DFT results

| Formula | Symmetry | System | Functional | Nearest-neighbour Co–Se distance, charge state +1 [Å] | Nearest-neighbour Co–Se distance, charge state 0 [Å] |
|---|---|---|---|---|---|
| 2H-WSe2 | P6_3/mmc | cobalt interstitial | r²SCAN+rVV10 | 2.26 | 2.22 |